DFT results

V_O–2H complex near the Al₂O₃/GaN(0001) interface, 0.8 Å deep in a-Al₂O₃ on Ga-face GaN (0001), interface 1 by DFT (r2SCAN) (remark: one site in one model; a lower structure may be missing; includes a wider rearrangement of the stack; not checked against measurements) => binding energy (positive if bound) relative to 2 separate atoms of interstitial H 5.1 Å into the amorphous Al2O3 (Fermi level at mid-gap of GaN) -1.23 eV